compound & symmetry & case & method & remark & result & lab value \\
\hline
ordered Hf0.25Zr0.75O2 & I-42m & (001) in-plane biaxial strain of +1.5% & PBE & - & energy relative to the unstrained cell 8.154 meV/atom; mean in-plane stress, positive in tension 7.619 GPa & - \\
ordered Hf0.5Zr0.5N & P4mm & - & PET-MAD-S 1.6 (machine-learned potential) & - & bulk modulus 218 GPa & - \\
HfWFe2 & Pmmm & same cell size and shape as HfWRu2 & PBEsol & - & density of states within about 0.2 eV of the Fermi level 1.017 states/eV per atom; mean Fermi velocity 2.651 10⁵ m/s; spin polarisation near the Fermi level 37.21 %; largest spin moment on one atom 1.369 μB & - \\
mu-Nb7Co6 & - & (0001) in-plane biaxial strain of -1.5% & PET-OMat-S (machine-learned potential) & - & volume 14.2 Å³ per atom & - \\
wurtzite H4NF & - & (0001) in-plane biaxial strain of +1% & r²SCAN & doubtful & hole mass (harmonic mean over directions) 7.221 m_e & - \\
SnO2 (tin dioxide) & P6_222 & - & mBJ & - & theoretical band gap 4.36 eV & SnO2 (tetragonal): band gap = 3.6 eV (bulk value) \\
LiSbS2 & R3m & - & PBEsol & - & lattice constant a 4.528 Å; lattice constant c 16.53 Å; density 3.273 g/cm³; mean distance to the nearest neighbour 2.425 Å; shortest distance from Li to another atom 2.463 Å & - \\
Nb2Cd3P4 & P-43m & - & LDA & doubtful: it includes the strain energy of another functional's geometry & formation energy -0.01 eV per atom & - \\
HfZr3CN3 & R3m & +1% strain applied along the [1-100] axis & PET-OMat-S (machine-learned potential) & - & energy relative to the unstrained cell 1.232 meV/atom; uniaxial stress, positive in tension 3.266 GPa & - \\
SnMo3Se2Te6 & Imm2 & - & vdW-DF-cx & doubtful: it includes the strain energy of another functional's geometry & formation energy -0.19 eV per atom & - \\
TaCr3VN5 & Cm & +1.2% strain applied along the [010] axis & PBEsol & - & lattice constant a 11.55 Å; lattice constant b 2.777 Å; lattice constant c 5.409 Å; density 8.801 g/cm³; mean distance to the nearest neighbour 2.001 Å; shortest distance from Ta to its first shell of neighbours 2.080 Å & - \\
YCoS3 & Pm-3m & - & PET-OMat-S (machine-learned potential) & - & volume 17.9 Å³ per atom & - \\
TaCu & R-3m & - & r²SCAN & - & density of states within about 0.2 eV of the Fermi level 0.722 states/eV per atom; mean Fermi velocity 5.596 10⁵ m/s & - \\
CrFeN2 & P-4m2 & same cell size and shape as VFeN2 & PBEsol & - & magnetic moment 0.36 μB per atom & - \\
CoPt2Ni & Pmmm & -1.5% biaxial strain in the (100) plane & revPBE & - & magnetic moment 0.81 μB per atom & - \\
ordered Sn0.5Si0.5C & P-4m2 & (001) in-plane biaxial strain of +0.8% & MACE-MPA-0 (machine-learned potential) & - & volume 13.4 Å³ per atom & - \\